Simulation summary

yttrium silver chromium oxide YAgCr2O8 (I-4m2, tetragonal) by HSE => calculated band gap 2.4 eV
LiMgGaF6 (P42nm) by HSE => calculated band gap 8.8 eV
lithium molybdenum sulfide LiMo6S8 (R-3, rhombohedral) by r²SCAN => calculated band gap 0.0 eV [experimental value: band gap = 0 eV (a metal, no gap)]
beta-K2SO4-type Cs2SeO4 (Pnma, orthorhombic) by HSE => calculated band gap 6.1 eV
ScNb2Ga2 intermetallic (P4/mbm, tetragonal) by r²SCAN => calculated band gap 0.0 eV
iron germanide Fe11Ge5 (P4/mmm, tetragonal) by r²SCAN => calculated band gap 0.0 eV
potassium barium technetium oxide KBa2TcO6 (P21/c, monoclinic) by HSE => calculated band gap 2.6 eV
Co2SiO4 (Fd-3m, cubic) by HSE => calculated band gap 3.6 eV